| Formula | Space group | System | Functional | Remark | Result |
|---|---|---|---|---|---|
| trimethyl(pyrrolidino)silane adsorbed on β-Si3N4(0001) with 6.0 F and 6.0 NH per nm² | - | coverage 0.67 per nm², intact | r2SCAN+rVV10 | - | shortest nonbonded distance from adsorbate H to surface F 2.49 Å |
| AlN (wurtzite), Zn content 4.17% and Si content 4.17% of cation sites | - | cell and ions relaxed to zero stress, one Al₄₄Zn₂Si₂N₄₈ SQS cell, single ferroelectric domain | r2SCAN+rVV10 | - | clamped-ion piezoelectric constant e33 -0.46 C/m²; internal-strain part of the piezoelectric constant e33 1.91 C/m²; clamped-ion elastic constant C33 479 GPa |
| gas-phase reaction AgEt → AgH + C2H4 | - | - | ωB97M-V//PBE0-D3(BJ) | not checked against measurements | reaction enthalpy at 298 K 79.5 kJ/mol; Gibbs energy of reaction at 298 K and 1 bar 42 kJ/mol; Gibbs energy of reaction at 500 K and 1 bar 16 kJ/mol; Gibbs energy of reaction at 700 K and 1 bar -10 kJ/mol |
| Mo self-diffusion along the Σ11 (332)[1-10] symmetric tilt grain boundary in bcc Mo | - | - | r2SCAN | this method missed its lab check | migration barrier of the Mo vacancy (along [1-10]) 1.33 eV; migration barrier of the Mo vacancy (along [11-3]) 0.95 eV; migration barrier of the Mo self-interstitial (along [1-10]) 0.72 eV; migration barrier of the Mo self-interstitial (along [11-3]) 0.49 eV |
| tetragonal (P42/nmc) Hf₀.₅Zr₀.₅O₂:Ga with Ga at a cation-site fraction of 6.25% and compensating V_O at an O-site fraction of 1.56% | - | in-plane cell vectors of the polar phase's (001) plane scaled by -3% biaxial strain, own orientation of lowest energy, one special quasi-random Hf₁₅Zr₁₅Ga₂O₆₃ cell | r2SCAN+rVV10 | - | effective coordination number of Ga 4.0; mean bond length of Ga 1.872 Å; effective coordination number of Hf 6.3; mean bond length of Hf 2.108 Å; effective coordination number of Zr 6.5; mean bond length of Zr 2.133 Å |
| Nb | Im-3m | fully relaxed (123)[11-1] shear deformation | r2SCAN | - | volume change (at 1.4% shear strain) 0.0 % |
| Zn(C₂H₅)₂ on the (111) surface of rhodium precovered with 6.0 chlorine atoms per nm² | - | slab cell with a surface area of 1.01 nm² | r2SCAN+rVV10//rev-vdW-DF2 | the same calculation in rev-vdW-DF2 missed its lab check on clean surfaces; the slab's lower magnetic state isn't used | adsorption energy (negative if bound) -1.01 eV |
| clean W(110) | - | O atom (in C6H15O3Si; bonded to C and Si, and to W of the surface; one of 2 alike) of reacted Si(OEt)4 (split into C6H15O3Si (on W) and C2H5O (on W)), adsorption density 0.88 nm⁻² | PBEsol ΔSCF on r2SCAN+rVV10 geometries | its lab check passed, but had no case like this; other products may be lower | core-level O 1s binding energy (from the Fermi level, calibrated to one measured line) 532.35 eV |
| O₂/Si₀.₅Ge₀.₅(100) with OH bonded to the dimer Si and H bonded to the dimer Ge, alternating from side to side along the row | - | adsorbed as the whole molecule, 0.82 per square nanometre | r2SCAN+rVV10 | the gap nearly closes, so it's sensitive to the cell and method; one random arrangement of the alloy; at best metastable, as a reacted form is lower in r2SCAN+rVV10; a bond of the surface opens | shortest bond from adsorbate O to surface Si 1.69 Å; largest change in O-O bond length on adsorption 0.301 Å |
| clean NiSi(010) (Pnma setting, b the shortest axis) | - | Si atom (in C2H6ClSi; bonded to 2 C and Cl, and to Si of the surface) of reacted SiMe2Cl2 (split into C2H6ClSi (on Ni and Si) and Cl (on Si)), adsorption density 0.89 nm⁻² | RPBE ΔSCF on r2SCAN+rVV10 geometries | its lab check passed, but had no case like this; the thin slab distorts; the surface is metastable, as it has a lower form; other products may be lower | core-level Si 2p3/2 binding energy (from the Fermi level, calibrated to one measured line) 100.61 eV; core-level Si 2p3/2 binding-energy shift (relative to the substrate's own line) 0.93 eV |
| Y-for-Ti substitution in amorphous Ti₄₂C₁₇N₄₁ | - | sample mean, one value per site | r2SCAN | not checked against measurements; a learned potential made the glass; some hops differ from the host atom's; sites were chosen for an easy hop of the host's atom | binding energy to a neighbouring Ti vacancy (positive if they attract) 0.94 eV |
| amorphous InGaZnO4 of low density (5.53 g/cm³) | - | O atom (bonded to 1 In, 1 Ga and 1 Zn; 2.99 Å from the defect) at an O vacancy (charge 0; the missing O was bonded to 3 In and 1 Ga; nearest metals In at 1.7 Å, Ga at 1.8 Å, In at 2.4 Å, In at 2.6 Å and Zn at 3.3 Å) | r2SCAN | such values missed their lab check; a learned potential made the glass; the sign means little, as η is near 1 | quadrupole coupling C_Q of ¹⁷O 4.96 MHz; field-gradient asymmetry η 1 |
| AlH2F adsorbed on Al-terminated γ-TiAl(110) | - | - | optB88-vdW//rev-vdW-DF2 | the same calculation in rev-vdW-DF2 missed its lab check; a bond is so stretched that an adsorbate may be little more than its pieces | adsorption energy (negative if bound) -1.92 eV; formation energy (against Al(s), HF(g) and H2(g)) -2.59 eV |
| gas-phase reaction SnH(NMe2)3 → Sn(NMe2)3 + H | - | - | PBE0-D3(BJ) | - | bond dissociation enthalpy at 298 K 263.9 kJ/mol; reaction entropy at 298 K and 1 bar 111 J/(mol K) |
| ZB GaAs | - | point defect Asᵢ, charge +1, atom: Ga with 4 As at 2.45 to 2.51 Å, 4.2 Å from the defect | r2SCAN ΔSCF | such values missed their lab check, which had only other elements; one k-point can split like atoms by about 0.3 eV | core-level Ga 2p binding-energy shift (relative to the perfect crystal) 0.31 eV; initial-state part of the Ga 2p shift (relative to the perfect crystal) 0.34 eV; final-state (screening) part of the Ga 2p shift (relative to the perfect crystal) -0.03 eV |
| first transition state in the aqueous cleavage of the Si-O bond of Si(C2H5)(OH)2-OSiH3 (a cluster model of a low-k film or a silane's monolayer) by HF2⁻ | - | 3 further explicit waters, etchant at 1 mol/L, associative path; at this point: Si-F forms | B3LYP-D4/C-PCM | - | Si-O distance (bond to the leaving group) 1.684 Å; magnitude of the imaginary frequency 139 cm-1; Si-F distance (forming bond) 2.204 Å; angle between the forming bond and the bond to the leaving group 171 degrees |